TiCo2Al [Imm2] / PET-OMat-S (machine-learned potential) / polycrystalline shear modulus in the Voigt-Reuss-Hill approximation: 39.19 GPa / isotropic Young's modulus in the Voigt–Reuss–Hill (VRH) scheme: 108.9 GPa / Poisson's ratio (Hill): 0.389 / longitudinal wave velocity of the polycrystalline aggregate: 5.815 km s⁻¹ / isotropic aggregate V$_{S}$: 2.478 km s⁻¹ / θ$_{D}$ from elastic constants: 358.9 K